Ba2InNbO6 (P4/mmm), +3% biaxial strain in the (001) plane by HSE06@PBE => calculated min. direct gap 3.292 eV
Ge8S2Se5Te (Pm) by HSE06@PBE => calculated min. direct gap 1.076 eV
rutile GeO2 (P42/mnm), +2.4% biaxial strain in the (001) plane, other dimensions held by PBE0 => calculated min. direct gap 3.378 eV [experiment: unstrained GeO2 (rutile, P42/mnm): band gap = 4.68 eV]
Bi2AuAgK4 (C2/m), (100) plane strained biaxially by -1% by DFT-PBE => calculated min. direct gap 1.067 eV